Relaxed structures from a DFT study of one impact of a neutral 5 eV Cl atom on bare amorphous InGaZnO4; incident along the normal, aimed at a point 0.1 Å from the highest In atom, on a line that passes 1.69 Å from O at the top and 0.10 Å from In 1.2 Å below the top

They can include metastable forms, forms that only their symmetry keeps from distorting, and reference structures, such as a clean host or a free molecule. Many lattices were held, and may come from another functional. Learned potentials proposed many of the starting structures, and made any amorphous part.

A slab after an impact (24 Ga, 12 H, 24 In, 102 O and 24 Zn atoms), relaxed in r2SCAN with the first 40 atoms held:
186
Lattice="-10.5111 10.7511 0 -11.1469 -10.7511 0 0 0 25.4" pbc="T T F"
H -11.991 -3.848 2
H -15.499 1.301 2.038
H -4.67 1.301 2.038
H -11.673 6.903 2
H -9.315 -2.311 2.737
O -14.952 1.677 2.732
O -4.123 1.677 2.732
H -8.998 8.44 2.737
O -11.886 -3.925 2.95
O -13.108 -1.143 3.05
O -2.279 -1.143 3.05
O -11.568 6.826 2.95
H -15.204 -5.466 3.134
H -14.886 5.285 3.134
O -19.463 -2.1 3.381
O -8.634 -2.1 3.381
H -18.679 -0.605 3.561
H -7.85 -0.605 3.561
Zn -7.43 -3.63 3.902
Zn -7.112 7.121 3.902
O -15.553 -5.804 3.963
O -8.546 -5.073 4.016
Zn -15.572 3.032 4.03
Zn -4.743 3.032 4.03
O -15.235 4.947 3.963
O -8.228 5.678 4.016
Zn -10.381 -4.617 4.088
Ga -12.483 -2.461 4.071
In -13.96 0.346 4.124
In -3.131 0.346 4.124
Zn -10.063 6.134 4.088
Ga -12.165 8.29 4.071
O -18.088 -0.099 4.162
O -7.259 -0.099 4.162
O -16.59 -3.034 4.442
O -5.761 -3.034 4.442
H -12.424 -5.707 5.396
O -11.475 -5.479 5.447
H -12.106 5.044 5.396
O -11.157 5.272 5.447
O -10.883 -2.828 5.06
O -17.183 2.693 5.083
O -6.343 2.696 5.09
O -10.566 7.921 5.061
O -9.436 -7.557 5.249
Zn -9.439 -1.608 5.229
Ga -17.143 -1.426 5.165
Ga -6.311 -1.423 5.167
O -9.105 3.196 5.246
Zn -9.122 9.14 5.225
O -14.411 2.041 5.281
O -3.56 2.051 5.279
O -15.628 -0.445 5.408
O -4.795 -0.442 5.416
In -19.032 1.405 5.397
In -8.202 1.404 5.377
O -13.559 -3.128 5.475
O -13.242 7.618 5.474
In -7.766 -6.287 5.583
In -7.445 4.466 5.584
In -15.251 -4.448 5.662
In -14.935 6.298 5.668
O -12.755 -0.362 5.811
O -1.922 -0.369 5.807
O -20.677 0.148 5.84
O -9.846 0.151 5.843
O -18.538 -2.114 6.248
O -7.703 -2.115 6.249
O -6.152 -5.321 6.627
In -16.038 1.425 6.623
In -5.193 1.44 6.626
O -5.842 5.447 6.613
O -13.885 -5.781 6.659
Ga -11.45 0.615 6.665
Ga -0.618 0.599 6.667
O -11.75 2.43 6.681
Zn -13.578 2.994 6.743
O -13.557 4.97 6.665
O -12.068 -8.337 6.836
Zn -13.9 -7.755 6.761
In -14.308 -1.408 6.827
In -3.476 -1.415 6.83
In -11.436 7.084 6.847
In -10.574 -6.883 6.901
In -11.751 -3.636 6.856
In -10.25 3.847 6.904
O -7.162 0.971 7.12
O -8.957 -5.565 7.2
O -18.007 1.01 7.158
O -8.628 5.15 7.224
Zn -17.613 -3.605 7.381
Zn -6.781 -3.611 7.379
O -15.692 -3.003 7.434
O -4.856 -3.014 7.44
O -10.531 -2.324 7.989
Zn -19.565 -1.776 7.967
Zn -8.724 -1.764 7.966
O -15.144 0.044 8.05
O -4.221 0.097 8.041
O -15.178 2.787 7.984
O -4.371 2.823 7.996
O -10.214 8.372 8.005
O -11.549 -5.211 8.215
O -13.148 -2.449 8.24
O -11.211 5.511 8.219
O -12.839 8.262 8.236
Zn -15.966 4.513 8.363
Zn -5.172 4.559 8.356
O -9.636 -8.211 8.459
Ga -13.297 -5.72 8.469
O -11.653 0.316 8.531
O -0.799 0.257 8.523
O -9.335 2.496 8.471
Ga -12.951 4.988 8.474
Ga -7.915 1.277 8.803
O -7.939 -3.451 8.91
Ga -18.759 1.289 8.858
O -7.615 7.297 8.917
Ga -11.744 -1.478 9.081
Ga -11.438 9.222 9.082
In -8.788 -5.386 9.248
O -14.847 -5.089 9.238
Ga -4.04 -3.274 9.194
Ga -14.896 -3.229 9.195
O -14.495 5.621 9.249
O -19.108 -0.503 9.296
O -8.296 -0.482 9.304
In -8.495 5.383 9.272
O -12.957 -7.298 9.354
O -12.613 3.401 9.352
In -11.346 -8.71 9.599
O -6.901 -6.207 9.67
In -15.294 1.148 9.721
In -4.455 1.158 9.731
In -10.989 2.032 9.692
O -6.6 4.563 9.68
O -6.488 1.683 9.91
O -17.327 1.656 9.986
O -5.401 -2.403 10.29
O -16.224 -2.339 10.303
Zn -18.121 -2.291 10.371
Zn -7.291 -2.31 10.372
O -13.661 -2.931 10.636
O -13.334 7.814 10.652
O -9.909 -5.991 10.891
O -11.304 -1.155 10.888
O -15.117 2.89 10.942
Ga -16.972 3.267 10.931
Ga -6.151 3.264 10.917
O -9.621 4.764 10.918
O -11.001 9.548 10.891
O -9.776 -9.27 10.964
Zn -20.138 -0.375 10.997
O -4.306 2.849 11.023
Ga -13.709 -7.38 11.079
Zn -9.23 -0.328 11.065
O -9.467 1.508 11.094
Ga -13.371 3.383 11.084
O -12.625 -8.875 11.339
O -3.745 -0.167 11.3
O -14.534 -0.131 11.3
Zn -1.869 0.052 11.434
Zn -12.663 0.104 11.477
O -12.262 1.936 11.463
Ga -14.979 -1.888 11.624
Ga -4.186 -1.923 11.622
O -19.497 -2.032 11.701
O -8.649 -2.021 11.704
O -13.144 -5.821 11.91
Zn -10.345 -2.708 11.862
O -12.796 4.939 11.916
Zn -10.03 8.022 11.923
In -9.224 -7.71 12.228
Ga -11.241 -5.72 12.229
Ga -13.421 -3.959 12.175
Ga -13.108 6.793 12.203
In -8.895 3.093 12.315
Ga -10.914 5.067 12.299
O -11.552 -3.906 12.533
O -6.936 3.245 12.514
O -17.787 3.255 12.515
O -11.255 6.873 12.663
O -3.844 -2.963 13.092
O -14.605 -2.914 13.096
O -10.727 -7.001 13.353
O -10.311 3.885 13.494
